{"compound": "rhombohedral Sb2SeS2", "space_group": "R3m", "method": "r²SCAN+rVV10", "B_0 [GPa]": 37}
{"compound": "tetragonal Cu4Mg4LiGe4", "space_group": "P-42m", "method": "r²SCAN+rVV10", "B_0 [GPa]": 81}
{"compound": "hexagonal MoNb5B12", "space_group": "P6/mmm", "method": "r²SCAN", "B_0 [GPa]": 300}
{"compound": "monoclinic Mn3TiB4", "space_group": "Pm", "method": "r²SCAN", "B_0 [GPa]": 173}